Calculated properties

PBEsol gives Ta₂Si (No. 140) (+1.5% biaxial strain in the (001) plane) (remark: without LO-TO splitting) a highest zone-center phonon of 449 cm⁻¹.